Cr1 Hg6 (#225)
functional: PBEsol
magnetic moment: 0.55 μB/atom

Bi1 Fe3 Ga1 Y1 (#187), uniaxial [1-100] strain of -1.5%
functional: PBEsol
magnetic moment: 0.00 μB/atom

HfSnO4 (Cmmm), +2% uniaxial strain along [010]
functional: PBE0@PBE
calculated band gap: 4.85 eV

ordered ZnS0.5Se0.5 (#115)
functional: PBE
hole mass (harmonic mean over directions): 0.298 m_e